Computed values

At the r2SCAN level, an O atom (bonded to 1 In and 3 Zn; 2.76 Å from the defect) at an O vacancy (charge 0; the missing O was bonded to 3 In and 2 Zn; nearest metals In at 1.5 Å, In at 2.3 Å, In at 2.4 Å, Zn at 2.4 Å and Zn at 2.5 Å) in amorphous mixed oxide of indium, gallium and zinc in the atomic proportions 4:1:1 (remark: not checked against measurements; a learned potential made the glass; with the core hole its sign may differ) shows an O 1s BE shift (initial state only) vs. mean O BE of the defect-free film of 0.05 eV and a ΔEB(O 1s, initial state) with respect to the same site in the defect-free cell of 0.29 eV.
At the r2SCAN level, an O atom (bonded to 1 In, 1 Ga and 1 Zn; 3.24 Å from the defect) at an O vacancy (charge +2; the missing O was bonded to 1 In and 2 Ga; nearest metals In at 2.4 Å, Ga at 2.4 Å, Zn at 2.7 Å, Zn at 2.8 Å and Zn at 3.0 Å) in amorphous mixed oxide of indium, gallium and zinc in the atomic proportions 1:2:1 (remark: not checked against measurements; a learned potential made the glass; without the cell's charged background, about 0.2 eV higher per unit of positive charge; with the core hole its sign may differ) shows an O 1s BE shift (initial state only) vs. mean O BE of the defect-free film of -0.16 eV and a ΔEB(O 1s, initial state) with respect to the same site in the defect-free cell of -0.21 eV.
At the r2SCAN level, an O atom (bonded to 2 Ga and 2 Zn; 3.89 Å from the defect) at an O vacancy with one H 2.0 Å away (charge -1; as H on metal; the missing O was bonded to 3 Ga; the metals nearest to the vacant site are Ga at 1.2 Å, Ga at 1.5 Å, Ga at 2.9 Å, Ga at 3.3 Å and Ga at 3.5 Å) in amorphous Ga-Zn mixed oxide with a molar Ga-to-Zn ratio of 5:1 (remark: not checked against measurements; a learned potential made the glass; metals trap two of the electrons; includes a lasting rearrangement of the glass; without the cell's charged background, about 0.2 eV higher per unit of positive charge; with the core hole its sign may differ) shows an O 1s BE shift (initial state only) vs. mean O BE of the defect-free film of -0.58 eV and a ΔEB(O 1s, initial state) with respect to the same site in the defect-free cell of -0.13 eV.
At the r2SCAN level, an O atom (bonded to 1 Ga and 3 Zn; 2.88 Å from the defect) at an O vacancy holding one H (charge -1; as H on metal; the missing O was bonded to 1 Ga and 2 Zn; nearest metals Zn at 1.5 Å, Ga at 1.6 Å, Zn at 1.9 Å, Ga at 3.2 Å and Zn at 3.2 Å) in amorphous Ga-Zn oxide (Ga:Zn = 1:2) (remark: not checked against measurements; a learned potential made the glass; metals trap two of the electrons, and in HSE06 such forms are almost never as stable as charge +1; without the cell's charged background, about 0.2 eV higher per unit of positive charge; with the core hole its sign may differ) shows an O 1s BE shift (initial state only) vs. mean O BE of the defect-free film of -0.23 eV and a ΔEB(O 1s, initial state) with respect to the same site in the defect-free cell of -0.01 eV.